First-principles data

With HSE06-D3(BJ)//r²SCAN+rVV10, we obtain for the reaction O-SiH2(NHtBu)* + iPrOH → O-SiH2(OiPr)* + tBuNH2 (co-reactant's ligand exchange; following O-H* + SiH2(NHtBu)2 → O-SiH2(NHtBu)* + tBuNH2; the grafted Si is bonded to one O of the surface) on low-cristobalite SiO2(101) carrying 4.9 single (Q³) SiOH groups per 100 Å² (1.63 nm² supercell) (remark: r2SCAN+rVV10 missed its lab check on barriers; a higher saddle may lie on the way) an energy barrier relative to the adsorbed reactants of 0.82 eV and a barrier height measured from the separated reactants of -0.07 eV.